## Ru on the Al site at the Σ3 (111)[1$\bar{1}$0] symmetric tilt grain boundary of CsCl-type NiAl, 1.76 solute atoms/nm²
r²SCAN results
remark: not checked against measurements
segregation energy from the same sort of site in bulk NiAl (negative if bound) (most stable site): -0.62 eV